Task: estimate the LAK on r2SCAN geometries result for ZnTe (F-43m) with 6.25% of the Te atoms replaced by N (1.1×10²¹ cm⁻³) (non-SOC calculation, ordered array of charge-neutral dopants, undoped r2SCAN+rVV10 cell parameters) (remark: not checked against measurements).
Answer: energy of the L valley above the CBM (undoped) 0.256 eV

Q: What does HSE06 on r2SCAN geometries give for SiGe (F-43m) with Zn replacing 3.12% of the Si atoms (7.3×10²⁰ cm⁻³) (atomically ordered alloy, neutral dopants on a regular lattice, r2SCAN cell of the dopant-free crystal, SOC off) (remark: not checked against measurements)?
A: The energy of the L valley above the CBM (undoped) is 0.427 eV and the change in L-valley energy upon doping, measured from the conduction band edge is 0.015 eV.